{"compound": "Cu2ZnSiS3Te", "space_group": "Cc, #9", "method": "PET-OMat-S (machine-learned potential)", "bulk modulus [GPa]": 64}